At the DFT-r2SCAN level, a neutral B vacancy (site 4 of 4) in B6N5P in R3 (48-atom cell) shows a total spin moment per cell of 3 μB and a max. atomic spin moment ms of 0.374 μB.
At the PBEsol0 level, the As_S defect (site 1 of 2) in Cd3SSe2 in Cm (substitution level 1/6) shows a total spin moment per cell of 1 μB and a max. atomic spin moment ms of 0.309 μB.
According to DFT-PBE, the neutral V_Fe defect in marcasite-type FeSe2 (24 atoms per supercell) (remark: doubtful: the moment doesn't fit the electron count, so bands are partly filled on this k-mesh) has a total spin moment per cell of 1.171 μB and a max. atomic spin moment ms of 0.331 μB.
At the DFT-PBEsol level, the As_S defect (site 1 of 4) in Cd5S4Se in Cm (substitution level 1/12) (remark: doubtful: the moment doesn't fit the electron count, so bands are partly filled on this k-mesh) shows a total spin moment per cell of 0.552 μB and a max. atomic spin moment ms of 0.102 μB.